DFT results

r2SCAN+rVV10 gives the ligand transfer F* + B(CH3)3 → CH3* + BF(CH3)2, which hands CH3 to a top Zr atom (originally bonded to 5 F and 3 O) on fluorinated monoclinic ZrO2(-111), with 18.0 F per nm² (1.33 nm² cell) (remark: the starting site has a lower form; the surface is metastable, as it has a lower form) a C-Zr separation at the saddle point (bond formed in the reaction) of 2.39 Å, a B-F separation at the saddle point (bond formed in the reaction) of 1.46 Å, a boron-carbon distance in the transition-state geometry, for the bond that breaks of 2.18 Å, a fluorine-zirconium distance in the transition-state geometry, for the bond that breaks of 2.14 Å and a lower limit of the imaginary vibrational frequency at the transition state of 223 cm⁻¹.